First-principles data

- TiCuZnSn [Pmmm]: r2SCAN bulk resistivity times mean free path along the axis where the product is largest 18.2 ×10⁻¹⁶ Ω m²
- La4Bi2SbP [P2/m]: r2SCAN+rVV10 EFG Vzz (Sb) -0.96 ×10²¹ V/m², EFG asymmetry (Sb) 0.65, magnitude of CQ(Sb) 12.7 MHz, highest Sb NQR frequency 3.55 MHz, EFG Vzz (P) -0.35 ×10²¹ V/m², EFG asymmetry (P) 0.77